orthorhombic intermetallic ZrRhIrPt in #47 by r²SCAN => occupation n_5d per Pt atom 8.8, occupied Pt 5d band center relative to the Fermi level -3.94 eV
monoclinic intermetallic Y₃Cu₂In₄ in #12 by r²SCAN => CIELAB lightness L* 74, CIELAB a* 2, b* 2, CIE 1976 a,b chroma 3
tetragonal intermetallic Sc₄ZrIn₃ in #139 by r²SCAN => bulk modulus B 75 GPa
hexagonal intermetallic Ca₅MnPb₃ in #193 by r²SCAN => formation energy -0.50 eV/atom
orthorhombic rubidium indium hydride (RbInH₂) in #62 by r²SCAN => mean Bader atomic volume of rubidium 29.6 Å³, mean Bader atomic volume of indium 30.1 Å³, mean Bader atomic volume of hydrogen 14.9 Å³
cubic intermetallic Y₂IrAu in #225 by r²SCAN (remark: metallic, and in good metals electrons carry most of the heat) => Pugh's ratio B/G 3.10, speed of longitudinal sound waves 3.89 km/s, shear-wave speed cs 1.85 km/s, Debye velocity 2.08 km/s, θ_Debye 223 K, theoretical minimum κL 0.55 W/(m K)
half-Heusler NiZnSb by r²SCAN => elastic stiffness C11 159 GPa, elastic stiffness C12 88.8 GPa, elastic stiffness C44 45.9 GPa
C8H11BO4 in P-1 by HSE06 => computed band-gap energy 4.52 eV
monoclinic cobalt palladium telluride (CoPdTe₄) in #12 by r²SCAN+rVV10 => small-sphere absorption in water over the 400–700 nm range 17 μm²/μm³, small-sphere absorption in water over the 700–1350 nm range 4.4 μm²/μm³
tetragonal intermetallic ScFe₄Zn₈ in #139 by r²SCAN => plasma energy 2.89 eV, RMS Fermi velocity 2.79 ×10⁵ m/s, figure of merit ρ0λ 17.8 ×10⁻¹⁶ Ω m², ħω_p,min 2.84 eV, maximum plasma frequency 2.99 eV, ρλ product along the best axis 16.0 ×10⁻¹⁶ Ω m²
Ca2LaNi4In2 in C2/m by r²SCAN => Re εr at 633 nm wavelength -4.2, imaginary part of the dielectric function at 633 nm 17
double perovskite Sr₂CaMoO₆ by r²SCAN shifted to the HSE06 gap => optical absorption edge at 1 μm⁻¹ (direct transitions only) 4.04 eV, computed absorption onset relative to the band gap 0.25 eV, optical absorption edge at 10 μm⁻¹ (direct transitions only) 4.21 eV, direct optical absorption coefficient α at λ = 589 nm 0.00 per μm, ideal solar cell efficiency for a 0.5 μm thick absorber with direct absorption only 0.0 %
orthorhombic intermetallic La₃Pt₂Sn₇ in #65 by r²SCAN => 450 nm reflectance 55 %, 550 nm reflectance 56 %, 633 nm reflectance 58 %, 650 nm reflectance 59 %
hexagonal actinium triiodide (AcI₃) in #176 by r²SCAN+rVV10 shifted to the HSE06 gap => optical absorption edge at 1 μm⁻¹ (direct transitions only) 4.23 eV, computed absorption onset relative to the band gap 0.51 eV, optical absorption edge at 10 μm⁻¹ (direct transitions only) 4.74 eV, direct optical absorption coefficient α at λ = 589 nm 0.00 per μm, ideal solar cell efficiency for a 0.5 μm thick absorber with direct absorption only 0.0 %
orthorhombic strontium magnesium silicide (SrMgSi₂) in #62 by r²SCAN => N_4d(EF) of Sr in states/(eV·Sr atom) 0.45, N_3p(EF) of Si in states/(eV·Si atom) 0.21
orthorhombic intermetallic Sr₂Au₃Al₅ in #72 by r²SCAN => small-sphere absorption in water over the 400–700 nm range 24 μm²/μm³, small-sphere absorption in water over the 700–1350 nm range 5.5 μm²/μm³